Computed values

Crystal, Space group, Method, ε_2 at 3 eV excluding the intraband (Drude) term, ε_2 at 5 eV excluding the intraband (Drude) term
Sc3TaIr4, I4/mmm, r²SCAN, 13, 16